DFT results

- InAl2P3(100) in I-4m2, thickness t = 7.9 Å: optB88-vdW calculated minimum direct band gap 1.786 eV
- ordered Ga0.75Al0.25As(11-20) in P3m1, thickness t = 4.1 Å: DFT-PBEsol calculated minimum direct band gap 1.902 eV; vs observed: Ga0.75Al0.25As (alloy, F-43m): band gap = 1.81 eV (film, 300 K, direct, reflectivity)
- Ga3AlIn2N6 in P31m: WC hole effective mass (harmonic mean over directions) 0.373 m_e, ΔH_mix relative to GaAlN2 (P3m1) and GaInN2 (P3m1) -17.18 meV atom⁻¹
- Th2Cu(101) in I4/mcm, thickness t = 8.9 Å: DFT-PBEsol surface formation energy 1.44 J m-2
- HfZr2TiO8 in C222: DFT-PBEsol electron effective mass m* 0.82 m_e
- SiO2 in Pna21, Sb substituting for Si, 12.5% Sb: DFT (LDA) total spin moment ms of the cell 1 μB, maximum spin magnetic moment on a single atom 0.465 μB
- ordered MgS0.75Te0.25(11-20) in P3m1, thickness t = 4.2 Å: rSCAN (remark: doubtful: it includes the strain energy of another functional's geometry) surface formation energy 0.39 J m-2
- Sc3Al2N5 in I4/mmm, (110) surface, 8.7 Å film: DFT-PBEsol ionization energy 3.63 eV
- Ga4Al2SbP2N3 in Pm: DFT-r2SCAN average DOS within approximately ±0.4 eV of the Fermi level 0.140 states/eV per atom
- wurtzite SiGe in P63mc, (10-10) surface, 16.9 Å film, hydrogen-capped: DFT-r2SCAN ionization energy 4.40 eV
- Cd4SSeTe2 in R3m, antimony atom occupying a tellurium lattice site (site 2 of 2), substitution level 1/8: DFT-PBE (remark: doubtful: the moment doesn't fit the electron count, so bands are partly filled on this k-mesh) total spin moment ms of the cell 0.627 μB, maximum spin magnetic moment on a single atom 0.123 μB
- AlB3N4, sheet: PET-OMat-S (machine-learned potential) Γ-point frequency of the computational cell's topmost phonon branch 1263 1/cm